crystal	system	theory	remark	energy barrier for the DW to step through the point defect, easy direction of motion [eV]	E$_{a}$ for the wall step through the defect, harder direction [eV]	overall migration barrier of the domain wall past the defect in the easier direction [eV]	overall barrier to wall passage through the defect, higher-barrier direction [eV]	intrinsic domain-wall motion barrier (no defect) for the same wall area [eV]
Gd substituting for Ga at the 180° domain wall on (21-30) in wurtzite GaN	IDB* inversion domain boundary, kinks every 2½ unit cells, wall step by motion of these kinks, defect charge 0, 1 defect per 87 Å² of wall	LDA on r2SCAN+rVV10 geometries	not checked against measurements	0.835	0.850	1.300	1.392	1.146